Simulation summary

At the PET-OMAD-S (machine-learned potential) level, ordered Si₀.₅Sn₀.₅ [P6₃mc, #186] (+3% biaxial strain in the (0001) plane) shows an energy relative to the unstrained cell of 17.41 meV/atom and a mean in-plane stress, positive in tension of 3.286 GPa.
At the SevenNet-0 (machine-learned potential) level, scheelite-type BaWO4 [I41/a] (-2% biaxial strain in the (100) plane) shows an energy relative to the unstrained cell of 2.855 meV/atom and a mean in-plane stress, positive in tension of -1.272 GPa.
According to PET-MAD-S 1.6 (machine-learned potential), Pb4HgTe5 [I4/mmm] (+1% biaxial strain in the (001) plane) has an energy relative to the unstrained cell of 2.072 meV/atom and a mean in-plane stress, positive in tension of 0.946 GPa.
At the PET-OMAD-S (machine-learned potential) level, Ca₈Co [Fm-3m, #225] (+0.75% uniaxial strain along [110]) shows an energy relative to the unstrained cell of 0.205 meV/atom and a uniaxial stress, positive in tension of 0.239 GPa.